Calculated properties

Formula & Space group & System & Method & Remark & Result & experiment \\
\hline
lithium rhodium sulfide LiRhS$_{2}$ & P-3m1 & - & DFT (r2SCAN) & - & calculated band gap 1.1 eV & - \\
TaNi & P4/nmm & - & EAM (force field) & without LO-TO splitting & highest zone-center phonon frequency 232 cm⁻¹ & - \\
nickel tin nitride Ni$_{3}$SnN & Pm-3m & -3% equibiaxial strain in (111) & HISS & - & calculated band gap 0.0 eV & - \\
magnesium scandium aluminum oxide Mg$_{2}$ScAl$_{3}$O$_{8}$ & R-3m & - & DFT (r2SCAN) & - & highest zone-centre vibration of the computed cell 730.3 cm⁻¹; energy of mixing from MgAl2O4 and MgSc2O4 in the Fd-3m structure 41.45 meV/atom & - \\
GaIn$_{3}$As$_{2}$PSb & Pm & - & DFT-PBEsol & - & volume 28 Å³ per atom & - \\
Li$_{5}$PSe & P4/mmm & - & MACE-MPA-0 (machine-learned potential) & - & bulk modulus 42 GPa & - \\
potassium sodium niobium oxide KNaNb$_{2}$O$_{6}$ & Pm & - & DFT (r2SCAN) & without LO-TO splitting & highest zone-center phonon frequency 862 cm⁻¹ & - \\
InB$_{3}$Sb$_{2}$As$_{2}$ & Amm2 & -3% equibiaxial strain in (001) & DFT-PBEsol & - & density of states within about 0.2 eV of the Fermi level 0.204 states/eV per atom; energy relative to the unstrained cell 16.35 meV/atom; mean in-plane stress, positive in tension -4.493 GPa & - \\
intermetallic MgPt$_{2}$In & Pmm2 & - & BLYP & - & density of states within about 0.2 eV of the Fermi level 0.297 states/eV per atom; mean Fermi velocity 9.757 10⁵ m/s & - \\
L10 MnPd & P4/mmm & +1% (001) biaxial strain, out-of-plane dimension fixed & hybrid DFT (HSE06) & - & density of states within about 0.4 eV of the Fermi level 0.245 states/eV per atom; highest zone-centre vibration of the computed cell 201.8 cm⁻¹; largest spin moment on one atom 4.541 μB; energy relative to the unstrained cell 2.377 meV/atom; mean in-plane stress, positive in tension 2.431 GPa & unstrained MnPd (CuAuI type, P4/mmm): ordered moment = 4.4 μB (for Mn, 298 K, neutron diffraction) \\
tantalum oxide TaO & P4/nmm & +2.4% uniaxial deformation along [001] & optPBE-vdW & - & density of states within about 0.2 eV of the Fermi level 0.680 states/eV per atom; mean Fermi velocity 3.756 10⁵ m/s & - \\
SrMg2In2 & I4/mmm & - & HISS & - & density of states within about 0.2 eV of the Fermi level 0.381 states/eV per atom & - \\
intermetallic Ta$_{5}$Co & C2/m & - & PET-OMat-S (machine-learned potential) & without LO-TO splitting & highest zone-center phonon frequency 183 cm⁻¹ & - \\
rhombohedral perovskite LaCuO$_{3}$ & - & -0.5% equibiaxial strain in (10-10) & PET-OMAD-S (machine-learned potential) & without LO-TO splitting & highest zone-center phonon frequency 538 cm⁻¹ & - \\
CaZnGeH & P4/nmm & - & MACE-MPA-0 (machine-learned potential) & - & formation energy -0.4 eV per atom & - \\
Ta3W2 & I4/mmm & - & DFT-PBEsol & - & formation energy -0.1 eV per atom & - \\